When the gas-phase dissociative electron attachment e⁻ + WPhF5 → WF5⁻ + Ph is calculated with B2GP-PLYP-D3(BJ)//ωB97X-D3(BJ) (remark: not checked against measurements), the thermodynamic threshold energy at 0 K is 0.41 eV.
We ran HSE06 + one-dimensional multiphonon theory on an In-site vacancy (V(In)) in InGaZnO4 (IGZO) in #10 (cations ordered, In site, first shell of 6 O with mean distance 2.19 Å, m_tot = 2 μB at q = -1 and 1 μB at q = -2) (remark: one charge is never the lowest (negative U); the carrier changes its orbital on the way; from an extrapolated curve; near or past the s-wave limit, so it only shows fast capture; such values missed their lab check badly, and real capture can be far faster) and found that its hole-capture cross section of the -2 charge state at 300 K, direct multiphonon process is 9.5e-14 cm², its hole-capture cross section of the -2 charge state at 150 K, direct multiphonon process is 1.7e-13 cm², its hole-capture cross section of the -2 charge state at 450 K, direct multiphonon process is 6.6e-14 cm², its nonradiative hole capture coefficient at 300 K, direct multiphonon emission, for a centre initially in charge state -2 is 7.8e-07 cm³/s and its apparent activation energy Eσ for hole capture at charge -2, from the cross-section near 300 K is -0.02 eV.
When gaseous TiCpMe (name: (cyclopentadienyl)(methyl)titanium) is calculated with ωB97M-V//ωB97X-D3(BJ) (remark: not checked against measurements; a ground state's spin is unsure; more diffuse functions might bind the anion more), the adiabatic electron affinity (AEA) is 0.14 eV and the vertical detachment energy of the anion is 0.12 eV.
We ran r2SCAN + a Boltzmann size-effect model on MgCu2 in Fd-3m ((111) top surface, current in that plane and perpendicular to [10-1], single crystal with fully diffuse surfaces) (remark: not checked against measurements; its bulk resistivity comes from a calculation that missed its lab check) and found that its 295 K resistivity of a square nanowire, 5 nm × 5 nm cross-section is 21.7 micro-ohm cm, its 295 K resistivity of a square nanowire, 10 nm × 10 nm cross-section is 13.0 micro-ohm cm and its 295 K resistivity of a square nanowire, 20 nm × 20 nm cross-section is 8.60 micro-ohm cm.
When the reaction of gaseous W(C6H6)2 with 2 SiH4(g) to give solid WSi2, 6 C2H2(g) and 4 H2(g) is calculated with ωB97M(2) with measured sublimation enthalpies and rev-vdW-DF2's formation energy of the solid (remark: the same calculation in ωB97M-V missed its lab check), the change in enthalpy on reaction, ΔH, at 298 K is 9.84 eV.
When the H–Si complex (H(i)–Si(Ga)) in GaN (gallium(III) nitride) (charge 0, atom: N with 1 Si at 1.93 Å and 3 Ga at 2.00 Å, 1.9 Å from the defect) is calculated with r2SCAN ΔSCF (remark: such values missed their lab check), the change in nitrogen 1s binding energy from its perfect-crystal value is 0.19 eV, the initial-state contribution to the N 1s core-level shift relative to the perfect crystal is 0.24 eV and the ΔEB(N 1s) due to final-state effects (vs. the pristine host) is -0.05 eV.
When the +2 charge state of a peroxide created by self-trapping of holes in a-In-Ga-O (In-to-Ga ratio of 1 to 2) (located within a few Å of an O atom contributing to the VBM, whose bonds to Ga were originally 1.84, 1.88 and 1.96 Å long) is calculated with DD-PBE0 (remark: a learned potential made the glass; not checked against measurements, and a related check on crystals missed; one site in one model), the (+2/0) defect level below the bottom of the conduction band is 2.42 eV and the (+2/0) defect level above the top of the valence band is 1.66 eV.
We ran r2SCAN+rVV10 on rescaled rev-vdW-DF2 geometries on substitutional I at the Ru site 4.2 Å below the Al/Ru-terminated RuAl(110) surface (remark: the same calculation in rev-vdW-DF2 missed its lab check on pure metals; the slab may have a lower magnetic state) and found that its I-for-Ru substitutional energy with μ(I) = E(HI, gas) − ½E(H2, gas) and μ(Ru) = E(solid Ru) per atom is 4.09 eV.
We ran r2SCAN+rVV10 on the non-polar Pbcn phase of Hf0.5Zr0.5O2 with 3.12% of the cations replaced by Cd and 1.56% of the O sites vacant for charge compensation (zero pressure, one Zr16Hf15CdO63 SQS) (remark: not checked against measurements) and found that its energy above the polar orthorhombic phase (Pca2_1) is 108.6 meV per formula unit.
When an O atom (bonded to 1 In, 1 Ga and 1 Zn; 2.91 Å from the defect) at an O vacancy (charge 0; the missing O was bonded to 2 In, 1 Ga and 1 Zn; nearest metals In at 1.9 Å, In at 2.2 Å, Ga at 2.4 Å, Zn at 3.0 Å and Zn at 3.4 Å) in amorphous InGaZnO_x (In/Ga/Zn molar ratio 2/1/3) is calculated with r2SCAN (remark: such values missed their lab check; a learned potential made the glass; includes a lasting rearrangement of the glass), the ¹⁷O QCC (C_Q) is -1.97 MHz and the quadrupole asymmetry parameter η is 0.51.
We ran HSE06-D3(BJ)//r2SCAN+rVV10 on the etch step (*O)3SiF + CF2(g) → (*O)2SiF-CF2-*O (CF2 inserting into the Si-O back bond) on α-cristobalite SiO2(101) with 4.9 F per nm² (1.63 nm² cell) and found that its calculated energy gap Eg of the thin slab with its surface states prior to the reaction is 8.23 eV, its highest occupied level of the slab relative to the vacuum level before reaction is -10.3 eV, its E_LUMO − E_vac of the slab before reaction is -2.07 eV, its calculated band gap of the thin slab at the transition state, including surface states is 7.66 eV and its calculated HOMO–LUMO gap of the thin slab with the reaction products adsorbed, including surface states is 7.77 eV.
We ran harmonic transition-state theory on optB88-vdW//rev-vdW-DF2 on the reaction Mo(CH2CHCH2)Cp(CO)* → MoCp(CO)* + CH2CHCH2* on Mo(321) (remark: the same calculation in rev-vdW-DF2 missed its lab check on barriers) and found that its base-10 logarithm of the forward reaction rate constant in s⁻¹ at 200 °C is 8.8, its base-10 logarithm of the forward reaction rate constant in s⁻¹ at 300 °C is 9.6, its base-10 logarithm of the forward reaction rate constant in s⁻¹ at 400 °C is 10.2 and its log10 kb (s⁻¹ per site, unit coverages) at 300 °C is 2.5.
We ran HSE06 ΔSCF on r2SCAN+rVV10 geometries on a Cl atom (bonded to In, and to Al of the surface) of intact adsorbed InCl3 on amorphous Al2O3 with 7.2 OH per nm² (coverage 0.90 per nm²) (remark: its lab check passed, but had no case like this; one small patch, and a learned potential made the glass; the surface is metastable, as it has a lower form; a bond of the surface opens) and found that its Cl 2p3/2 binding energy (referenced to the vacuum level of the adsorbate-free surface, calibrated to one measured line) is 203.59 eV.
We ran PBE0-D3(BJ)//ωB97X-D3(BJ) on the gas-phase dissociative electron attachment e⁻ + MoOClBr → MoOCl⁻ + Br (remark: not checked against measurements; a ground state's spin is unsure) and found that its thermodynamic threshold energy at 0 K is 2.50 eV.
We ran BEEF-vdW on rescaled rev-vdW-DF2 geometries on stepped Rh(211) with one Rh atom at a depth of 0.7 Å replaced by In (remark: the same calculation in rev-vdW-DF2 missed its lab check on pure metals) and found that its substitution energy of In for Rh (In referenced to gas-phase InH3 minus 3/2 H2, Rh to solid Rh) is -3.60 eV and its energy change on moving the impurity to this site from an equivalent site 4.5 Å below the surface is -1.43 eV.
We ran harmonic transition-state theory on r2SCAN+rVV10//rev-vdW-DF2 on the reaction N2H4* → NH2NH* + H* on Ru(0001) precovered with 1.3 PhEt per nm² (1.59 nm² cell, PhEt: ethylbenzene) (remark: the same calculation in rev-vdW-DF2 missed its lab check on clean surfaces' barriers) and found that its base-10 logarithm of the forward reaction rate constant in s⁻¹ at 200 °C is 6.2, its base-10 logarithm of the forward reaction rate constant in s⁻¹ at 300 °C is 7.5, its base-10 logarithm of the forward reaction rate constant in s⁻¹ at 400 °C is 8.4 and its log10 kb (s⁻¹ per site, unit coverages) at 300 °C is -0.6.
We ran B3LYP-D4/C-PCM on water-induced Si–Cl scission in Si(OH)3-Cl under aqueous conditions (3 additional explicit water molecules, pure water, associative mechanism) (remark: this method missed its lab check) and found that its ΔG at 25 °C from the lower to the upper of the two points defining the ωB97M-V barrier is 44.4 kJ/mol.
We ran optB88-vdW//rev-vdW-DF2 on CH3C(C)O adsorbed on Ni(111) (remark: the same calculation in rev-vdW-DF2 missed its lab check) and found that its ΔEf (vs. CH4(g), H2O(g), H2(g)) is 3.14 eV.
We ran r2SCAN-D4//ωB97X-D3(BJ) on the gas-phase dissociative electron attachment e⁻ + GeH2(GeH3) → GeH2⁻ + GeH3 (remark: not checked against measurements) and found that its thermodynamic threshold energy at 0 K is 0.77 eV.
We ran HSE06 on a vacancy of Hf next to a vacancy of O in HfZrO4 in Pc (polar orthorhombic phase, Hf and Zr in alternate (001) planes, charge -3, spin 1/2, on the O site with 2 Hf and 1 Zr at a mean 2.11 Å, about C1 symmetry, nucleus: O with 1 Hf at 1.94 Å and 1 Zr at 1.99 Å, 3.07 Å from the atom with the most spin) and found that its local p-channel spin population (PAW-sphere projection) is 0.006 electrons.
We ran LAK on r2SCAN geometries on an O atom (bonded to 1 In and 2 Ga; to 2 In and 2 Ga without the defect; 2.22 Å from the defect) at interstitial H (charge -1; as a hydroxyl; nearest metals Ga at 2.4 Å, In at 2.6 Å, In at 2.7 Å, Ga at 2.8 Å and Ga at 2.9 Å) in non-crystalline In-Ga oxide of metal composition In:Ga = 1:1 (remark: such values missed their lab check; a learned potential made the glass; the structure isn't a minimum in HSE06; metals trap two of the electrons, and in HSE06 such forms are almost never as stable as charge +1; includes a lasting rearrangement of the glass) and found that its ¹⁷O QCC (C_Q) is -2.21 MHz.
When the gas-phase reaction MoOF4 + Si(NH2)(OSiH3)3 → MoO(NH2)F3 + SiF(OSiH3)3 (second reactant: a molecular model of an amino group on oxide; surface modeled: silicon oxynitride) is calculated with transition-state theory with Eckart tunneling on ωB97M-V//ωB97X-D3(BJ) (remark: not checked against measurements; overstated, as the saddle lies below the reactants), the log10(k∞/cm³ molecule⁻¹ s⁻¹) at 100 °C is -15.7, the log10(k∞/cm³ molecule⁻¹ s⁻¹) at 200 °C is -16.1, the log10(k∞/cm³ molecule⁻¹ s⁻¹) at 300 °C is -16.3 and the log10(k∞/cm³ molecule⁻¹ s⁻¹) at 400 °C is -16.4.
When the CH2CHCCH adsorbate on Cu(111) is calculated with optB88-vdW//rev-vdW-DF2 (remark: the same calculation in rev-vdW-DF2 missed its lab check), the adsorbate binding energy (negative = attractive) is -1.33 eV and the E_f (vs. CH4(g), H2(g)) is 5.47 eV.
When the transition state of the gas-phase protolysis MoH2Cp2 + CH3OH → MoH2(CH3O)Cp + CpH (singlet pathway) is calculated with ωB97X-D3(BJ), the r(H–C) for the bond being formed is 1.32 angstrom and the Mayer's bond order for the nascent hydrogen-carbon bond is 0.57.